Simulation summary

Within DFT-PBE, Ni2GeSi in Pmc21 is found to have a unit-cell parameter a of 3.447 Å, a unit-cell parameter b of 5.735 Å, a lattice parameter c of 5.255 Å, a ρ of 6.973 g/cm3, an average nearest-neighbor distance of 2.318 Å and a shortest Si nearest-neighbour distance of 2.290 Å.